Simulation summary

Compound	System	Functional	Remark	Result
amorphous GaZnO_x (Ga/Zn = 2/1)	Ga atom (bonded to 5 O; to 4 O without the defect; 2.40 Å from the defect) at interstitial H (charge -1; as a hydroxyl; nearest metals Ga at 2.4 Å, Zn at 2.7 Å, Ga at 2.7 Å, Ga at 3.0 Å and Zn at 3.1 Å)	r2SCAN	such values missed their lab check; a learned potential made the glass; metals trap two of the electrons; the sign means little, as η is near 1	quadrupole coupling C_Q of ⁷¹Ga 14.9 MHz; field-gradient asymmetry η 0.99
SiF4 adsorbate on a bare hexagonal La2O3(0001) slab	coverage 0.83 per nm², intact	r2SCAN+rVV10	-	net Bader charge on the adsorbate -0.08 e; vacuum level shift on adsorption 0.98 eV
fluorinated (-111) face of monoclinic-phase HfO2 carrying 18.3 fluorine atoms per square nanometer	N atom (bonded to 2 C and Ta, and to Hf of the surface; N-C 1.48 to 1.49 Å, N-Ta 2.26 Å, N-surface Hf 2.28 Å) of intact adsorbed Ta(NMe2)5, coverage 0.76 per nm²	r2SCAN on r2SCAN+rVV10 geometries	the surface is metastable, as it has a lower form; a bond of the surface opens	Bader charge of N (ground state) -1.32 e; Bader charge of N (with the core hole, counting its charge) -1.22 e; adsorbate's gain of Bader electrons with the core hole (which overstates the charge transfer) 0.16
amorphous InZnO_x (In/Zn = 2/1)	O atom (bonded to 3 In and 1 Zn; 3.03 Å from the defect) at interstitial H (charge +1; as a hydroxyl; nearest metals Zn at 2.4 Å, Zn at 2.6 Å, In at 2.7 Å, In at 2.9 Å and In at 2.9 Å)	r2SCAN	such values missed their lab check; a learned potential made the glass	quadrupole coupling C_Q of ¹⁷O 2.65 MHz; field-gradient asymmetry η 0.66
gas-phase ion-pair formation e⁻ + W(O)Et4 → WEt4⁺ (rearranged) + O⁻ + e⁻	-	B2GP-PLYP-D3(BJ)//ωB97X-D3(BJ)	not checked against measurements	thermochemical threshold energy at 0 K 11.37 eV
pristine AlAs(110)	reaction Si2H6(g) → SiH3* + SiH3* (dissociative adsorption; SiH3 goes to the Al atom and SiH3 to the As atom) at two bonded surface atoms (bare Al and bare As), 1.36 nm² cell	transition-state theory on HSE06-D3(BJ)//r2SCAN+rVV10	r2SCAN+rVV10 missed its lab check on barriers	log10 of the rate of crossing the barrier in s⁻¹ (from the gas at 1 Torr, per free site, 400 °C) -1.3; log10 of the rate of crossing the barrier in s⁻¹ (from the gas at 1 Torr, per free site, 550 °C) -0.7; log10 of the rate of crossing the barrier in s⁻¹ (from the gas at 1 Torr, per free site, 700 °C) -0.2; log10 of the rate constant of crossing the barrier in s⁻¹ (from the adsorbed state, 400 °C) 2.8; log10 of the rate constant of crossing the barrier in s⁻¹ (from the adsorbed state, 550 °C) 4.6; log10 of the rate constant of crossing the barrier in s⁻¹ (from the adsorbed state, 700 °C) 5.8
β-Si3N4(0001) functionalized with 6.0 NH2 and 6.0 NH per nm² and then modified by adding 0.7 HF per nm²	recoil ejection of SiF(NH2) from the surface, kick along the outward normal to the group SiF(NH2) as a whole, which has 2 Si-N bonds to the surface and whose Si lies 1.57 Å below the highest atom, 1.50 nm² cell at 0 K, one trajectory after a recoil of 13.35 eV, the departing fragment being the kicked atoms with any ligands that hung on them, less any that have broken away	r2SCAN molecular dynamics	may be off, as the trajectory didn't conserve energy well	force pulling the departing fragment back (at 184.28 fs) 0.53 eV/Å; force pulling the departing fragment back (at 237.38 fs) 0.94 eV/Å
clean Cu(111)	C atom (in C2H5; bonded to 2 H and C, and to 3 Cu of the surface) of the adsorbed product of the step ZnEt* → Zn* + Et* (earlier: ZnEt2 dissociates at its bond to Et), coverage 1.14 per nm²	RPBE ΔSCF on r2SCAN+rVV10 geometries	not checked against measurements; the product may have lower forms	core-level C 1s binding-energy shift (relative to C bonded to 3 H and C in gaseous ZnEt2, after adding the adsorbate-free surface's work function) -1.94 eV
amorphous phase of As2Se3	reaction Se-Se + H2 → Se-H + H-Se of one molecule with one Se-Se bond, at one 2.37 Å bond picked as typical, with the attacked Se bonded to 1 Se and 1 As, and the leaving Se to 1 Se and 1 As at an angle of 101° to the bond, with the molecule beside it, before it reacts	r2SCAN+rVV10	a learned potential made the glass	distance from the attacked Se to the leaving Se 2.32 Å; distance from the attacked Se to the molecule's attacking H 3.82 Å; distance from the molecule's attacking H to the transferred H 0.75 Å; distance from the leaving Se to the transferred H 2.94 Å
an extra Rh atom in amorphous GeSe	charge +3, Fermi level at mid-gap, mean over cells' lowest sites	DD-PBE0 on r2SCAN geometries	not checked against measurements; a learned potential made the glass	solution energy (against a free Rh atom) -5.24 eV
amorphous 10:1:1 indium-gallium-zinc oxide	In atom (bonded to 6 O at 2.11 to 2.33 Å), defect-free, quenched sample 7	r2SCAN with semicore states	such values missed their lab check, which had only other elements; a learned potential made the glass	quadrupole coupling C_Q of ¹¹⁵In 57 MHz
reaction RuO(EtCp)* → Ru(EtCp)* + O* on Ru(10-15) precovered with 11.8 O per nm²	1.35 nm² cell	harmonic transition-state theory on r2SCAN+rVV10//rev-vdW-DF2	the same calculation in rev-vdW-DF2 missed its lab check on clean surfaces' barriers; the layer rearranges into a higher form than its reference, and a lower one may exist; the search may have missed a lower arrangement of the layer; may be too fast, as any rise to the separated fragments isn't counted	log10 of the forward rate constant in s⁻¹ (200 °C) 1.9; log10 of the forward rate constant in s⁻¹ (300 °C) 3.8; log10 of the forward rate constant in s⁻¹ (400 °C) 5.1